DFT results

## cubic copper (Cu) (Fm-3m), solute element W at the (111)-oriented free surface, unreconstructed, with the A step (close-packed, with a square microfacet), on the vicinal (557) surface with terraces 12.4 Å wide, one W per 7.6 Å of step
RPBE on rescaled PBEsol geometries results
remark: not checked against measurements
binding energy to the step (from its best terrace site to its best step site, positive if it gathers at steps): 0.25 eV
change in the step energy per length (on moving the W from the terrace to the step): -32 meV/Å
log10 of the ratio of its best step site's occupancy to its best terrace site's (dilute Boltzmann estimate at 25 °C): 4.2
log10 of the ratio of its best step site's occupancy to its best terrace site's (dilute Boltzmann estimate at 200 °C): 2.7
log10 of the ratio of its best step site's occupancy to its best terrace site's (dilute Boltzmann estimate at 400 °C): 1.9

## Ru (P63/mmc), solute Al on the (0001) surface, unreconstructed, with the B step (close-packed, with a triangular microfacet), on the vicinal (01-19) surface with terraces 10.5 Å wide on average, between A and B steps in turn, one Al per 8.1 Å of step
r2SCAN+rVV10 on rescaled PBEsol geometries results
remark: not checked against measurements
binding energy to the step (from its best terrace site to its best step site, positive if it gathers at steps): 0.08 eV
change in the step energy per length (on moving the Al from the terrace to the step): -10 meV/Å
log10 of the ratio of its best step site's occupancy to its best terrace site's (dilute Boltzmann estimate at 25 °C): 1.3
log10 of the ratio of its best step site's occupancy to its best terrace site's (dilute Boltzmann estimate at 200 °C): 0.8
log10 of the ratio of its best step site's occupancy to its best terrace site's (dilute Boltzmann estimate at 400 °C): 0.6